Simulation summary

1. PbSnP$_{2}$S$_{6}$ (P2$_{1}$, monoclinic): r²SCAN formation energy -0.48 eV/atom
2. Ca$_{8}$Cd$_{2}$As$_{2}$S$_{7}$ (R-3m, rhombohedral): r2SCAN+rVV10 formation energy -1.99 eV/atom
3. Cs3Ga3C16 (P6/mmm): r2SCAN+rVV10 formation energy -0.06 eV/atom
4. TiW2Au (P4/nmm), no spin: r²SCAN formation energy -0.19 eV/atom
5. KNaSbAsF$_{10}$ (P-1, triclinic): r2SCAN+rVV10 formation energy -2.67 eV/atom
6. ordered ZnSn$_{0.5}$Ge$_{0.5}$N$_{2}$ (Pc, monoclinic): r2SCAN+rVV10 formation energy -0.26 eV/atom
7. Sn$_{4}$SF$_{6}$ (R3, rhombohedral): optB86b-vdW formation energy -1.99 eV/atom
8. Cu$_{2}$Ge$_{3}$Te$_{2}$I$_{4}$ (P-3m1, trigonal): r²SCAN formation energy -0.15 eV/atom
9. RbCuSiS3 (C2/c): r2SCAN+rVV10 formation energy -0.92 eV/atom
10. Ca$_{3}$LaFe$_{8}$As$_{8}$ (P222, orthorhombic): r²SCAN formation energy -0.62 eV/atom
11. YZrRh2 (Fm-3m): r²SCAN formation energy -0.80 eV/atom
12. Rh$_{4}$In$_{3}$Bi (Im-3m, cubic): r2SCAN+rVV10 formation energy -0.30 eV/atom
13. Sm2AlCrO6 (P21/c): r2SCAN+U formation energy -3.44 eV/atom
14. Zr3TiO8 (Ia-3): r²SCAN formation energy -3.54 eV/atom
15. Si$_{2}$PS$_{4}$ (I-4, tetragonal): HSE formation energy -0.62 eV/atom
16. pyrochlore Mn$_{2}$In$_{2}$O$_{7}$: r2SCAN+U formation energy -1.91 eV/atom